Calculated properties

BaMnCO3F2 (space group P6_3/m), (0001)-layered antiferromagnetic order by mTASK → total magnetic moment per atom 0.00 μB/atom
MgGeIn2Ga2O8 (space group Cm) by DFT-HSE06 → heat of formation -1.74 eV atom⁻¹
Fe2Co3Al (space group C2/m) by DFT-PBEsol → cell volume per atom 11.1 A^3/atom
Mg2SnGeP4 (space group I-4) by MACE-MPA-0 (machine-learned potential) → elastic stiffness coefficient c44 34.76 GPa, ν (Hill average) 0.350, vL (polycrystal) 5.792 km s⁻¹, polycrystalline shear wave velocity 2.780 km s⁻¹, θD from elastic constants 323.7 K
Hf6NO (space group R-3) by DFT-PBEsol → lowest optical phonon frequency at Γ (imaginary shown as negative) 90.16 cm⁻¹
Mg4RuCu3 (space group P4/mmm) by DFT (LDA) (remark: doubtful: it includes the strain energy of another functional's geometry) → heat of formation -0.01 eV atom⁻¹
VPd5Si (space group P4/mmm) by DFT-r2SCAN → cell volume per atom 14.9 A^3/atom
Sc3IrCu2Al3 (space group P-62m) by AM05 → heat of formation -0.57 eV atom⁻¹
AgH2OCl (space group Pmma), +2% biaxial strain in the (001) plane by DD-r²SCANH → calculated E_gap 4.35 eV
AgCu5 (space group R32), at the lattice parameters of RhCu5 by DFT-HSE06 → density of electronic states g(E) within roughly 0.2 eV on either side of the Fermi level 0.243 states/eV per atom
C6H6Se6 (space group P2_1/c) by r²SCAN+SOC (remark: doubtful: it includes the strain energy of another functional's geometry) → heat of formation 0.18 eV atom⁻¹
CdSnBr6 (space group P-3) by PBEsol+D3 (remark: doubtful: it includes the strain energy of another functional's geometry) → heat of formation -1.00 eV atom⁻¹
layered lithium chromium oxide (space group R-3m) by DFT-PBEsol (remark: not the ground state; doubtful) → hole effective mass mh* harmonically averaged over directions 3.595 m0
TaPtSi (space group Pnma), (001)-plane biaxial strain: -0.75% by MACE-MPA-0 (machine-learned potential) → cell volume per atom 15.0 A^3/atom
W3Co2Al3 (space group P-62m), (11-20)-plane biaxial strain: -1.2% by r²SCAN+SOC → cell volume per atom 14.2 A^3/atom
rock-salt GaN (space group Fm-3m) by DFT (LDA) → calculated E_gap 0.59 eV; vs measured: GaN (wurtzite, P63mc): band gap = 3.39 eV (298 K)
Ca2CdPt4Ge3 (space group P-4m2) by MACE-MPA-0 (machine-learned potential) → elastic stiffness coefficient c44 21.83 GPa, ν (Hill average) 0.414, vL (polycrystal) 3.281 km s⁻¹, polycrystalline shear wave velocity 1.259 km s⁻¹, θD from elastic constants 157.3 K
Au5Zn4Ge (space group P4/mmm), under 4 GPa pressure by DFT-PBEsol → density of electronic states g(E) within roughly 0.2 eV on either side of the Fermi level 0.227 states/eV per atom
Zr8C4N (space group P-4m2) by SevenNet-l3i5 (machine-learned potential) → elastic stiffness coefficient c44 70.86 GPa, ν (Hill average) 0.283, vL (polycrystal) 6.656 km s⁻¹, polycrystalline shear wave velocity 3.663 km s⁻¹, θD from elastic constants 482.0 K
lithium orthoniobate (Li3NbO4) (space group I4/mmm) by DFT-PBEsol → elastic stiffness coefficient c33 115.8 GPa, elastic stiffness coefficient c44 99.28 GPa, ν (Hill average) 0.167, vL (polycrystal) 7.719 km s⁻¹, polycrystalline shear wave velocity 4.881 km s⁻¹, θD from elastic constants 772.9 K
TlPb2F5 (space group I4/mmm) by DFT (LDA) → cell volume per atom 16.6 A^3/atom
FeCu2Ga3 (space group P4/mmm) by DFT-HSE06 → elastic stiffness coefficient c33 171.8 GPa, elastic stiffness coefficient c44 73.92 GPa, ν (Hill average) 0.309, vL (polycrystal) 4.994 km s⁻¹, polycrystalline shear wave velocity 2.627 km s⁻¹, θD from elastic constants 373.4 K
zirconium monogermanide (ZrGe) (space group F-43m) by DFT-PBEsol → energy relative to the Pnma phase 1214 meV/atom
RbKCl2F12 (space group R-3), (11-20)-plane biaxial strain: -1% by DFT-HSE06 → calculated E_gap 4.63 eV